Simulation summary

* InGeSbI6 (P312): TASK reciprocal of the direction-averaged inverse hole effective mass 0.320 m₀